1. GaAs (space group F-43m), S on As's site at the Ga core of the 30° Shockley partial, Burgers vector 1/6⟨112⟩, line along ⟨110⟩, glide plane (111), core structure: glide set, with its core atoms paired along the line, one defect per 16.0 Å of line: HSE06 on r²SCAN geometries (remark: not checked against measurements) most stable charge state (at the core, Fermi level at mid-gap) 1 e, most stable charge state (in the bulk, Fermi level at mid-gap) 1 e
2. aqueous [SnCl(OH)2]⁻, trigonal pyramidal, singlet: B3LYP-D4/C-PCM with 12 explicit outer waters mean bond length from Sn to Cl 2.586 Å, mean bond length from Sn to hydroxide 2.132 Å, number of hydrogen bonds donated to the outer waters 2, number of hydrogen bonds accepted from the outer waters 4
3. bare molybdenum(110), reaction [C4H9O3P]H* + MoCl5 → [C4H9O3P]MoCl4* + HCl at a full inhibitor layer of butylphosphonic acid (bound by BuPO3H2 → PC4H10O3* + ½ H2; 5.9 per nm²), 1.54 nm² cell: rev-vdW-DF2//r²SCAN+rVV10 (remark: not checked against measurements; from a constrained structure, not a true saddle; the adsorbed precursor is ionized, so this holds only at about one per cell) activation barrier (from the adsorbed state) 5.14 eV
4. the aqueous equilibrium [Ni(H2O)6]²⁺ + C2H8N2 ⇌ [Ni(C2H8N2)(H2O)4]²⁺ + 2 H2O, ligand, in any protonation state: ethylenediamine: ωB97M-V/SMD//B3LYP-D4 with 12 explicit outer waters (remark: this method missed its lab check; the method's mean absolute error on like measurements is 1.8 log units; a structure keeps a stray imaginary mode) log10 of the binding constant at 25 °C 12.0, standard Gibbs energy of reaction at 25 °C -68.7 kJ/mol
5. amorphous Ga-Zn oxide (Ga:Zn = 1:1), O vacancy (charge +1; the missing O was bonded to 1 Ga and 2 Zn; nearest metals Zn at 1.6 Å, Zn at 2.0 Å, Ga at 2.8 Å, Ga at 3.2 Å and Ga at 3.4 Å): r2SCAN (remark: not checked against measurements; a learned potential made the glass; this form is never the stable one in HSE06) standard deviation of the whole ESR pattern from In, Ga and H hyperfine splittings 3.9 mT, standard deviation of the whole ESR pattern from In, Ga and H hyperfine splittings (without the nucleus that adds most) 3.3 mT, participation ratio of the spin (as a share of a cell of about 160 atoms) 0.037
6. orthorhombic Hf0.5Zr0.5O2(100) on amorphous Al2O3, Zr atom (bonded to 7 O at 2.04 to 2.29 Å; 6.4 Å into the orthorhombic Hf0.5Zr0.5O2 from the interface) in a stack: r²SCAN ΔSCF on HSE06 geometries (remark: atoms' shifts narrowly missed their lab check; one small model of the interface; the alloy is an ordered stand-in) core-level Zr 3d binding-energy shift (relative to the mean line inside the orthorhombic Hf0.5Zr0.5O2) -0.09 eV
7. (Al, Sc)-codoped ZrO2 in the antipolar Pbca structure (6.25% and 6.25% cation substitution, respectively, with compensating vacancies at 3.12% of O sites), stress-free, one quasi-random Zr28Al2Sc2O62 cell: r2SCAN (remark: not checked against measurements) calculated band gap (counting any defect levels) 4.1 eV
8. amorphous InGaZnO4 of low density (4.75 g/cm³), 24 Zn atoms, defect-free, quenched sample 1: LAK on r²SCAN geometries (remark: such values missed their lab check; a learned potential made the glass) mean size of the quadrupole coupling C_Q of ⁶⁷Zn (over all) 30.3 MHz, mean size of the quadrupole coupling C_Q of ⁶⁷Zn (over the 4 bonded to 3 O) 56.0 MHz, mean size of the quadrupole coupling C_Q of ⁶⁷Zn (over the 19 bonded to 4 O) 25.5 MHz
9. gaseous InMe2(SiCl3)⁻, doublet, anion of: dimethyl(trichlorosilyl)indium: ωB97X-D3(BJ) Hirshfeld charge on the In atom 0.12 e, Hirshfeld charge on each methyl ligand -0.30 e, Hirshfeld charge on the trichlorosilyl ligand -0.51 e, Hirshfeld spin population on the In atom 0.69, Hirshfeld spin population on each methyl ligand 0.09, Hirshfeld spin population on the trichlorosilyl ligand 0.14
10. Rh(Me-amd)(CO)2 adsorbed on Si-terminated MnP-type RhSi(011) (axes b < a < c), Me-amd: N,N'-dimethylacetamidinate: optB88-vdW//rev-vdW-DF2 (remark: the same calculation in rev-vdW-DF2 missed its lab check on binding energies; some starts fell apart, so it may be short-lived) harmonic free energy of adsorption at 10 Pa (200 °C) -2.01 eV, harmonic free energy of adsorption at 10 Pa (300 °C) -1.68 eV, harmonic free energy of adsorption at 10 Pa (400 °C) -1.36 eV
11. TiSi2 (space group Fddd), N migration by the interstitial mechanism: r2SCAN (remark: not checked against measurements) migration barrier for diffusion in three dimensions (without zero-point energy) 1.03 eV, migration barrier for diffusion in three dimensions (with zero-point energy) 0.99 eV
12. fivefold site of GaF3(01-12), reaction Ga* + 3 F* + 3 SiI4(g) → Ga vacancy + GaI3(g) + 3 SiFI3(g) at a top Ga atom (originally bonded to 5 F), 2.01 nm² cell: rev-vdW-DF2//r²SCAN+rVV10 (remark: r2SCAN+rVV10 missed its lab check on which materials etch) overall reaction energy per atom removed 0.53 eV
13. strained Si(001)-2x1:Cl (+1.5% in-plane, negative for compression), reaction SiH4(g) + Cl* → H* + SiH3Cl(g) (exchange with a surface group; the two bonds swap partners) at a surface Si atom, 2.44 nm² cell: r²SCAN+rVV10 zero-point correction to the activation barrier (from the adsorbed state) 0.01 eV, zero-point correction to the transition-state energy (relative to the separated reactants) 0.04 eV, zero-point correction to the adsorption energy before reaction 0.02 eV, zero-point correction to the reaction energy (from the separated reactants to the separated products) 0.03 eV
14. AlBr/W(110): rev-vdW-DF2 (remark: this method missed its lab check) adsorption energy (negative if bound) -2.85 eV, formation energy (against Al(s), HBr(g) and H2(g)) -2.47 eV
15. Al_Hf–V_O complex at the 180° (010) domain wall in orthorhombic Pca2_1 HfO2, with the tetragonal pattern reversed and the polar layers in register, which is locally Pbca, charge +1, defect at (0, 0, 0) and (0.25, -0.25, -0.25) of the non-polar parent's cell, 3-fold O site, one defect per 53 Å² of wall: LDA on r²SCAN+rVV10 geometries (remark: not checked against measurements; uncorrected for its images' field, which can attract the wall) binding energy to the wall (positive if they attract) -0.012 eV, size of its energy difference between the two domains 0.265 eV
16. monoclinic HfO2, native O interstitial adjacent to a native O interstitial (O_i–O_i), charge -2, atom: O with 1 O at 1.45 Å and 4 Hf at 2.08 to 2.74 Å, part of the defect: PBEsol ΔSCF on r²SCAN geometries (remark: such values missed their lab check) core-level O 1s binding-energy shift (relative to the mean over O's sites in the perfect crystal) 1.04 eV
17. one Pb atom on a free-standing 1H-TaS2 monolayer with a top-bottom S vacancy pair at the closest possible separation: r²SCAN+rVV10 on rev-vdW-DF2 geometries (remark: this method missed its lab check; noisy, as this method makes the sheet falsely magnetic; a lower state that displaces an atom of the sheet isn't counted) binding energy (at its deepest site, against the free atom, positive if bound) 3.89 eV, energy relative to an adatom on the pristine sheet (at its deepest site) -0.48 eV
18. gas-phase dissociative electron attachment e⁻ + TeH(OSiMe3) → TeH + OSiMe3⁻: ωB97M-V//ωB97X-D3(BJ) (remark: not checked against measurements) thermochemical threshold energy at 0 K -0.31 eV
19. the gas-phase reaction AlMe2(OiPr) → AlMe2 + OiPr: ωB97M-V//PBE0-D3(BJ) (remark: not checked against measurements) bond dissociation enthalpy at 298 K 499.0 kJ/mol, Gibbs energy of reaction at 298 K and 1 bar 448 kJ/mol, Gibbs energy of reaction at 500 K and 1 bar 410 kJ/mol, Gibbs energy of reaction at 700 K and 1 bar 373 kJ/mol
20. amorphous SiO2 capped with amorphous Al2O3, Si atom (bonded to 1 H at 1.47 Å and 3 O at 1.59 to 1.69 Å; bonded to the added H; 0.1 Å into the amorphous Al2O3 from the interface) at an O vacancy with added H (charge +1; 0.3 Å into the amorphous Al2O3 from the interface) in a stack: HSE06 ΔSCF (remark: atoms' shifts narrowly missed their lab check; one small model of the interface; includes a wider rearrangement of the stack; the frozen core made Si's shifts 12% too large in test molecules) core-level Si 2p binding-energy shift (relative to the same atom without the defect) 0.62 eV
21. Zn–O cleavage by HF(aq) in Zn(OH)(H2O)2–OGa(OH)2(H2O) (In, Ga, Zn or Sn oxide model cluster, e.g. for IGZO or ITO), 3 further explicit waters, etchant at 1 mol/L, a path on which the metal first binds the new group: ωB97M-V/SMD//B3LYP-D4 (remark: this method missed its lab check; the metal has fewer neighbors than in many solids, so may react far more easily than its film; the metal may hold too few waters; ωB97M-V's barriers on metals are below measured ones; forms with a further bridge, which can be much lower, were left out) gas-phase electronic part of the Gibbs energy barrier at 25 °C 26.2 kJ/mol, continuum solvation part of the Gibbs energy barrier at 25 °C -5.1 kJ/mol, zero-point part of the Gibbs energy barrier at 25 °C -0.3 kJ/mol, thermal enthalpy part of the Gibbs energy barrier at 25 °C -2.1 kJ/mol, entropic (-TΔS) part of the Gibbs energy barrier at 25 °C 4.7 kJ/mol
22. HfSn (space group P213, cubic), r2SCAN structure: PBEsol (remark: the lattice has imaginary phonons at 295 K in one or more functionals) product ρλ of resistivity and mean free path (constant mean free path) 15.6 ×10⁻¹⁶ Ω m²
23. a (001) superlattice of perovskite SrTiO3 and BaZrO3, 1 and 1 cation planes in turn, stress-free, space group Pc, pseudocubic axes a ≤ b: PBEsol (remark: the same calculation in r2SCAN+rVV10 missed its lab check; the cell is polar, so this may be a frozen ferroelectric's response; omits the quantum motion that keeps real SrTiO3 non-polar) soft-mode frequency along a 125 cm-1, soft-mode frequency along b 125 cm-1, soft-mode frequency along c 191 cm-1, soft-mode share of the ionic permittivity along a 0.10, soft-mode share of the ionic permittivity along b 0.10, soft-mode share of the ionic permittivity along c 0.54
24. Y-substituted Al0.83Sc0.17N in the rocksalt structure (Y cation-site fraction 2.08%), stress-free, one quasi-random Al39Sc8YN48 cell: r²SCAN+rVV10 effective coordination number of Al 5.9, mean bond length of Al 2.051 Å, effective coordination number of Sc 5.9, mean bond length of Sc 2.143 Å, effective coordination number of Y 5.9, mean bond length of Y 2.199 Å
25. gas-phase reaction Ga(vinyl)Cl2 → GaHCl2 + C2H2: CCSD(T)//PBE0-D3(BJ) (remark: not checked against measurements) activation enthalpy at 298 K (one step) 252.9 kJ/mol
26. hexagonal ZnO (P63mc) in which Nb substitutes for 2.08% of the Zn (dopant concentration 8.8×10²⁰ cm⁻³), periodic array of neutral dopants, at the undoped r2SCAN lattice, site symmetry m, no spin-orbit coupling: TASK on r²SCAN geometries (remark: not checked against measurements; another form is close in energy, and other methods may prefer it; dopant states pin the Fermi level, so the carrier count is an estimate) share of the conduction band edge on Nb 0.8 %, spin splitting of the conduction band edge (minority minus majority) 0.035 eV
27. GaN, antisite N on the Ga sublattice (N_Ga), charge 0, C3v symmetry, local vibrational mode: the 3rd highest of 4 found about its light atoms, 2-fold degenerate, in a phonon gap: r2SCAN (remark: the structure may be metastable in r2SCAN; further local modes may be missing; may depend on the cell's size and k-points) share of the mode's kinetic energy (on the defect's N) 0.28, share of the mode's kinetic energy (on an N 1.55 Å from the defect's N, the highest in share of 3 such) 0.26, share of the mode's kinetic energy (on an N 1.55 Å from the defect's N, the 2nd highest in share of 3 such) 0.20, share of the mode's kinetic energy (on an N 1.55 Å from the defect's N, the 3rd highest in share of 3 such) 0.17
28. amorphous indium-gallium oxide (2:1 In:Ga), In atom (bonded to 5 O; to 4 O without the defect; 3.53 Å from the defect) at interstitial H (charge -1; as H on metal; nearest metals Ga at 1.5 Å, Ga at 2.6 Å, Ga at 2.9 Å, In at 2.9 Å and In at 3.3 Å): LAK on r²SCAN geometries (remark: such values missed their lab check, which had only other elements; a learned potential made the glass; usually not the lowest form at this charge; includes a lasting rearrangement of the glass) quadrupole coupling C_Q of ¹¹⁵In -269 MHz
29. F on O's site in amorphous Ga-Zn oxide (Ga:Zn = 1:2), at an O site originally bonded to Zn at 1.96 Å, Zn at 1.97 Å, Zn at 1.99 Å, Zn at 2.00 Å: HSE06 (remark: a learned potential made the glass; not checked against measurements; one site in one model) transition level below conduction band (+1/-1) -0.39 eV
30. interstitial H near the interface of nitrided SiO2 on 4H-SiC(11-20), 5.5 Å into the amorphous SiO2 from interface 1, bonded to 1 O at charge +1, bonded to 1 Si at charge -1: TASK (remark: one site in one model; shallow levels aren't counted; its depth differs with its charge) stable charge with the Fermi level at the VBM of 4H-SiC 1 e, stable charge with the Fermi level at the CBM of 4H-SiC -1 e
31. amorphous oxide with a metal composition of In:Ga:Zn = 3:1:1, O atom (bonded to 2 In, 1 Ga and 1 Zn; 3.64 Å from the defect) at an O vacancy (charge +2; the missing O was bonded to 2 In, 1 Ga and 1 Zn; nearest metals Zn at 2.1 Å, In at 2.5 Å, In at 2.5 Å, Ga at 2.7 Å and In at 3.5 Å): LAK on r²SCAN geometries (remark: such values missed their lab check; a learned potential made the glass; includes a lasting rearrangement of the glass) quadrupole coupling C_Q of ¹⁷O -2.87 MHz
32. clean germanium (001) surface with a 2×1 reconstruction, reaction SiH3Cl(g) → SiH2Cl* + H* (dissociative adsorption) at the two atoms of one dimer (bare Ge and bare Ge), 2.56 nm² cell: transition-state theory on rev-vdW-DF2//r²SCAN+rVV10 (remark: r2SCAN+rVV10 missed its lab check on barriers) log10 of the rate of crossing the barrier in s⁻¹ (from the gas at 1 Torr, per free site, 300 °C) -0.6, log10 of the rate of crossing the barrier in s⁻¹ (from the gas at 1 Torr, per free site, 400 °C) -0.2, log10 of the rate of crossing the barrier in s⁻¹ (from the gas at 1 Torr, per free site, 500 °C) 0.1, log10 of the rate constant of crossing the barrier in s⁻¹ (from the adsorbed state, 300 °C) 7.7, log10 of the rate constant of crossing the barrier in s⁻¹ (from the adsorbed state, 400 °C) 8.3, log10 of the rate constant of crossing the barrier in s⁻¹ (from the adsorbed state, 500 °C) 8.8